DFT results

- monoclinic InAl2P3 (space group Cc): DFT-PBEsol cell volume per atom 22 A^3/atom
- hexagonal SrNiO3 (space group P6_3mc): PET-OMAD-S+D3(BJ) (machine-learned potential) cell volume per atom 11 A^3/atom